crystal	system	theory	remark	result
otherwise hydrogen-covered silicon (001)-(2×1) surface	reaction SbH3(g) → SbH2* + H* (dissociative adsorption) at the two atoms of one dimer (bare Ge and bare Ge), 2.36 nm² supercell	RPBE//r2SCAN+rVV10	not checked against measurements	precursor-state adsorption energy before reaction (negative = bound) -0.20 eV; reaction energy from separated reactants to product -1.48 eV
clean GaN(10-10) surface	reaction SiH4(g) → SiH3* + H* (dissociative adsorption; SiH3 goes to the N atom and H to the Ga atom) at two top atoms that surface each other across a trough (bare Ga and bare N), 1.32 nm² supercell	RPBE//r2SCAN+rVV10	not checked against measurements	precursor-state adsorption energy before reaction (negative = bound) 0.05 eV; reaction energy from separated reactants to product -0.96 eV
amorphous SiO2 with 4.1 F per nm²	etch step (*O)SiF3 + CHF3(g) → *OCHF2 + SiF4(g) (CHF3 breaking the last Si-O back bond; once the site has reacted with 1 HF), at the Si that starts bonded to F at 1.56, F at 1.57, F at 1.57 and O at 1.61 Å, whose 1.61 Å bond breaks, 1.45 nm² cell	HSE06-D3(BJ)//r2SCAN+rVV10	not checked against measurements; one patch of a glass that a learned potential made; one site of one small amorphous model; the surface is metastable, as it has a lower form	adsorption energy of the pre-reaction complex (negative if exothermic) -0.15 eV; ΔE_rxn with reactants and products at infinite separation 0.02 eV; E(separated products) − E(separated reactants) at the best site found -0.01 eV; reaction energy ΔEr (free reactants to adsorbed products, desorption excluded) -0.18 eV; desorption energy E_des of the volatile product 0.21 eV
Si(111), with one H on each top Si atom	etch step (*Si)SiH2F + H2O(g) → *SiH + SiH2F(OH)(g) (H2O breaking the last Si-Si back bond), 1.15 nm² cell	r2SCAN+rVV10	not checked against measurements	adsorption energy of the pre-reaction complex (negative if exothermic) -0.23 eV; ΔE_rxn with reactants and products at infinite separation -0.87 eV; reaction energy ΔEr (free reactants to adsorbed products, desorption excluded) -1.06 eV; desorption energy E_des of the volatile product 0.19 eV
(0001) surface of β-Si3N4 terminated by NH2 (6.0 nm⁻²) and NH (6.0 nm⁻²)	etch step (*N)2(*NH)Si(OH) + H2O(g) → (*N)2Si(OH)2···*NH2 (H2O adding across the Si-N back bond (to *NH), with a neighbouring group of the surface as the proton's relay), cell area 1.50 nm²	HSE06-D3(BJ)//r2SCAN+rVV10 with a ωB97M-V cluster correction	not checked against measurements	adsorption energy of the pre-reaction complex (negative if exothermic) -0.52 eV; product energy relative to the separated reactants 1.06 eV
bare monoclinic WO3(001)	ligand transfer O* + NbF5 → O-NbF4* + F*, which hands F to a top W atom (originally bonded to 5 O), 1.08 nm² cell	HSE06-D3(BJ)//r2SCAN+rVV10	not checked against measurements	adsorption energy of the unreacted molecule (negative = exothermic) -1.25 eV; reaction energy relative to the separated reactants, at the most favorable site found -0.49 eV
H-covered 4H-SiC(000-1) with bilayer steps	reaction CH3(g) + H* → CH4(g) (abstraction by a radical) at a surface Si atom at a step's edge, 2.62 nm² cell	RPBE//r2SCAN+rVV10	not checked against measurements	precursor-state adsorption energy before reaction (negative = bound) 0.08 eV; energy of the separated products relative to the separated reactants -0.98 eV; E(adsorbed products) − E(separated reactants), before desorption -0.91 eV; desorption energy of the gas-phase product -0.07 eV
adsorbate-free Mo(110)	etch step CF4(g) → CF3 (on 3 Mo) + F (on 3 Mo) (CF4 breaking its C-F bond), 1.12 nm² supercell	rev-vdW-DF2//r2SCAN+rVV10	not checked against measurements	adsorption energy of the unreacted molecule (negative = exothermic) -0.12 eV; reaction energy relative to the separated reactants -1.94 eV
(110) facet of MgF2	ligand transfer F* + Si(CH3)4 → CH3* + SiF(CH3)3, which hands CH3 to a top Mg atom (originally bonded to 5 F), 1.58 nm² supercell	rev-vdW-DF2//r2SCAN+rVV10	not checked against measurements	adsorption energy of the unreacted molecule (negative = exothermic) -0.74 eV; energy of the adsorbed products relative to the separated reactants, before desorption 1.05 eV
otherwise hydrogen-covered silicon (001)-(2×1) surface	reaction Ge2H6(g) → GeH3* + GeH3* (dissociative adsorption; GeH3 goes to the Ga atom and GeH3 to the Si atom) at the two atoms of one dimer (bare Si and bare Ga), 2.36 nm² supercell	HSE06-D3(BJ)//r2SCAN+rVV10 with a ωB97M-V cluster correction	not checked against measurements	precursor-state adsorption energy before reaction (negative = bound) -0.64 eV; reaction energy from separated reactants to product -1.10 eV
AlN(10-10), with one NH2 on each top Al and one H on each top N	reaction N-H* + ZnEt2 → N-ZnEt* + C2H6 (first ligand exchange), 0.93 nm² cell	HSE06-D3(BJ)//r2SCAN+rVV10	not checked against measurements	precursor-state adsorption energy before reaction (negative = bound) -0.82 eV; energy of the separated products relative to the separated reactants -1.61 eV; E(separated products, best site found) − E(separated reactants) -1.69 eV; E(adsorbed products) − E(separated reactants), before desorption -1.89 eV; desorption energy of the gas-phase product 0.28 eV
bare β-Ga2O3(010)	ligand transfer O* + COCl2 → O-COCl* + Cl*, which hands Cl to a top Ga atom (originally bonded to 3 O), 1.37 nm² cell	RPBE//r2SCAN+rVV10	not checked against measurements; the surface is metastable, as it has a lower form	adsorption energy of the unreacted molecule (negative = exothermic) 0.11 eV; reaction energy relative to the separated reactants -1.76 eV; reaction energy relative to the separated reactants, at the most favorable site found -2.49 eV
otherwise H-covered Ge(001)-2×1	reaction C2H4(g) → C2H4* (addition to dangling bonds; one C atom bonds to each site) at the two atoms of one dimer (bare Ge and bare Ge), 2.56 nm² cell	RPBE//r2SCAN+rVV10	not checked against measurements	precursor-state adsorption energy before reaction (negative = bound) -0.07 eV; reaction energy from separated reactants to product -0.70 eV
hydroxylated m-ZrO2(-111) (4.5 bridging OH nm⁻²)	reaction O-Zr(NMe2)3* + H2O → O-Zr(NMe2)2(OH)* + HNMe2 (co-reactant's ligand exchange; following O-H* + Zr(NMe2)4 → O-Zr(NMe2)3* + HNMe2; the grafted Zr is bonded to two O of the surface), 1.33 nm² supercell	RPBE//r2SCAN+rVV10	not checked against measurements	precursor-state adsorption energy before reaction (negative = bound) -0.54 eV; energy of the separated products relative to the separated reactants -0.92 eV; E(separated products, best site found) − E(separated reactants) -1.41 eV; E(adsorbed products) − E(separated reactants), before desorption -0.27 eV; desorption energy of the gas-phase product -0.64 eV
hydroxylated m-HfO2(-111), OH_t = 2.3 nm⁻² and OH_br = 2.3 nm⁻² (t = terminal, br = bridging)	reaction O-H* + Ir(acac)3 → O-Ir(acac)2* + Hacac (first ligand exchange), 1.31 nm² supercell	RPBE//r2SCAN+rVV10	not checked against measurements; a structure isn't fully relaxed; that state lies past the path's highest saddle	precursor-state adsorption energy before reaction (negative = bound) 1.00 eV
α-phase Al2O3(0001) surface after hydroxylation, with an areal density of bridging OH of 15.3 nm⁻²	reaction O-H* + Zr(NMe2)4 → O-Zr(NMe2)3* + HNMe2 (first ligand exchange), 1.37 nm² supercell	r2SCAN+rVV10	not checked against measurements	precursor-state adsorption energy before reaction (negative = bound) -1.37 eV; energy of the separated products relative to the separated reactants -2.11 eV; E(adsorbed products) − E(separated reactants), before desorption -2.00 eV
clean GaAs(001)-c(4×4)β	reaction H2O(g) → OH* + H* (dissociative adsorption) at the two atoms of one dimer (bare As and bare As), the dimer is the middle one of its block, 1.28 nm² cell	HSE06-D3(BJ)//r2SCAN+rVV10	not checked against measurements	precursor-state adsorption energy before reaction (negative = bound) -0.28 eV; reaction energy from separated reactants to product 1.35 eV
bare Ru(0001)	reaction Pt(MeCp)Me3 → Pt(MeCp)Me2* + Me* (dissociative adsorption), 1.01 nm² cell	r2SCAN+rVV10	not checked against measurements	precursor-state adsorption energy before reaction (negative = bound) -1.23 eV; reaction energy relative to the separated reactants, product at the best site found -3.64 eV
fluorinated wurtzite ZnO (10-10) surface with an F coverage of 11.9 nm⁻²	ligand transfer F* + GeCl4 → Cl* + GeFCl3, which hands Cl to a top Zn atom (originally bonded to 4 F and 1 O), 1.34 nm² supercell	rev-vdW-DF2//r2SCAN+rVV10	not checked against measurements; the surface is metastable, as it has a lower form	adsorption energy of the unreacted molecule (negative = exothermic) -0.40 eV; ΔE (separated reactants → separated products) -0.41 eV; energy of the adsorbed products relative to the separated reactants, before desorption -0.76 eV; desorption energy of the volatile product 0.35 eV
(010) facet of YF3	ligand transfer F* + SiHCl(CH3)2 → Cl* + SiHF(CH3)2, which hands Cl to a top Y atom (originally bonded to 8 F), 1.66 nm² supercell	rev-vdW-DF2//r2SCAN+rVV10	not checked against measurements	adsorption energy of the unreacted molecule (negative = exothermic) -0.48 eV; ΔE (separated reactants → separated products) -0.20 eV; energy of the adsorbed products relative to the separated reactants, before desorption -0.80 eV; desorption energy of the volatile product 0.60 eV